Calculated properties

crystal & space group & system & theory & surface energy σ [J m-2] \\
\hline
cubic BSnTi3 & Pm-3m & (1 0 0)-oriented surface & r2SCAN+rVV10 & 2.06 \\
cubic BiSi31 & I-43m & (1 0 0)-oriented surface & DFT-r2SCAN & 1.49 \\